DFT results

When a vacancy–carbon defect pair (Vac_Si–C_Si) in zincblende SiGe (an ordered alloy, charge +1, spin 1/2, about Cs symmetry, nucleus: Ge with 3 Si at 2.40 to 2.43 Å, 4.16 Å from the atom with the most spin) is calculated with PBEsol on HSE06 geometries (remark: sensitive to the k-mesh; the isotropic part lacks core polarization), the ⁷³Ge isotropic HF parameter a is -60.0 MHz and the anisotropic ⁷³Ge hyperfine coupling constant b (A∥ = a + 2b) is -6.28 MHz.

We ran HSE on a vacancy–fluorine defect pair (Vac_Ge–F_O) in rutile GeO2 (charge -2, spin 1/2, about Cs symmetry, nucleus: Ge with 6 O at 1.75 to 1.98 Å, 4.32 Å from the atom with the most spin) (remark: the isotropic part lacks core polarization) and found that its ⁷³Ge isotropic HF parameter a is 1.26 MHz and its anisotropic ⁷³Ge hyperfine coupling constant b (A∥ = a + 2b) is 0.01 MHz.

When C on O's site next to Ge on Si's site in alpha-quartz SiO2 (P3221) (charge 0, spin 1, about C1 symmetry, nucleus: Ge with 3 O at 1.73 to 1.74 Å and 1 C at 1.85 Å, part of the defect, 1.85 Å from the atom with the most spin) is calculated with DD-PBE0 on HSE06 geometries (remark: the isotropic part lacks core polarization), the ⁷³Ge isotropic HF parameter a is 16.7 MHz and the anisotropic ⁷³Ge hyperfine coupling constant b (A∥ = a + 2b) is 1.03 MHz.

When interstitial Ge in diamond-cubic Ge (Fd-3m) (at the measured lattice, charge +1, spin 1/2, about Cs symmetry, nucleus: Ge with 4 Ge at 2.44 to 2.45 Å, 5.68 Å from the atom with the most spin, mean of 2 alike) is calculated with r²SCAN on HSE06 geometries (remark: this charge is never the stable one; the isotropic part lacks core polarization), the ⁷³Ge isotropic HF parameter a is -11.7 MHz and the anisotropic ⁷³Ge hyperfine coupling constant b (A∥ = a + 2b) is -1.36 MHz.